{"compound": "BeCdGeSO3", "space_group": "P1", "method": "HSE06 hybrid DFT", "volume [Å³ per atom]": 14.3}
{"compound": "AlFe₄VSi₂", "space_group": "R3̄m", "method": "r2SCAN meta-GGA", "volume [Å³ per atom]": 10.7}
{"compound": "ScAlN2", "space_group": "R3m", "system": "at 12 GPa", "method": "PET-OMAD-S (machine-learned potential)", "volume [Å³ per atom]": 11.5}
{"compound": "GaB₃Sb₂As₂", "space_group": "Cm", "method": "r2SCAN meta-GGA", "volume [Å³ per atom]": 18.0}
{"compound": "Pb₇S₂Se₂Te₃", "space_group": "R3̄m", "method": "PET-OMat-S (machine-learned potential)", "volume [Å³ per atom]": 31.3}
{"compound": "Bi₂O₂Te", "space_group": "I4/mmm", "method": "HSE03", "volume [Å³ per atom]": 20.1}
{"compound": "TaLiNa₂S₄", "space_group": "P4̄2m", "system": "+2% strain applied along the [100] axis", "method": "PET-OMat-S+D3(BJ) (machine-learned potential)", "volume [Å³ per atom]": 34.6}
{"compound": "ZnCaO₂", "space_group": "P4/mmm", "method": "MACE-MPA-0 (machine-learned potential)", "volume [Å³ per atom]": 12.5}